Calculated properties

r²SCAN+rVV10 gives a free-standing (010) film of 6 cation layers cut from polar orthorhombic (Pca21) ZrO2 (polar axis c, with 2 HF taken up on each face per 27 Å² cell) (remark: not checked against measurements; sensitive to the arrangement of H; the k-mesh can miss a band edge) a higher of the two faces' vacuum levels minus the valence band edge energy of 7.32 eV, an IP (surface with the lower vacuum level) of 7.18 eV, an electron affinity E_ea of the termination with the higher vacuum energy of 2.76 eV, an EA (lower-vacuum-level face) of 2.61 eV and a calculated VBM–CBM gap (counting any surface states) of 4.6 eV.